Rb<sub>2</sub>CuI<sub>2</sub>Cl<sub>2</sub> in Cmce, #64 | r2SCAN+rVV10 | electron DOS mass m<sub>de</sub> 13 m_e | conduction band effective density of states N<sub>c</sub> at room temperature 1.2e+21 cm⁻³ | spacing of the two lowest conduction bands in the spin channel of the CBM 0.00 eV | effective hole mass 4.1 m_e | m<sub>dh</sub>* 7.2 m_e | 300 K effective density of valence-band states N<sub>V</sub> 4.8e+20 cm⁻³
KMg4(PO4)3 in Pnnm | DFT (r2SCAN) | electron DOS mass m<sub>de</sub> 0.50 m_e | conduction band effective density of states N<sub>c</sub> at room temperature 8.9e+18 cm⁻³ | energy of the next conduction band above the lowest one 0.42 eV | effective hole mass 12 m_e | m<sub>dh</sub>* 9.7 m_e | 300 K effective density of valence-band states N<sub>V</sub> 7.6e+20 cm⁻³
KAgHgBr<sub>6</sub> in P1, #1 | r2SCAN+rVV10 | electron DOS mass m<sub>de</sub> 3.1 m_e | conduction band effective density of states N<sub>c</sub> at room temperature 1.4e+20 cm⁻³ | energy of the next conduction band above the lowest one 0.87 eV | effective hole mass 2.2 m_e | m<sub>dh</sub>* 3.8 m_e | 300 K effective density of valence-band states N<sub>V</sub> 1.9e+20 cm⁻³
Na<sub>3</sub>Np<sub>4</sub>O<sub>12</sub> in C2/c, #15 | DFT (r2SCAN) | electron DOS mass m<sub>de</sub> 8.9 m_e | conduction band effective density of states N<sub>c</sub> at room temperature 6.7e+20 cm⁻³ | spacing of the two lowest conduction bands in the spin channel of the CBM 0.06 eV | effective hole mass 23 m_e | m<sub>dh</sub>* 16 m_e | 300 K effective density of valence-band states N<sub>V</sub> 1.5e+21 cm⁻³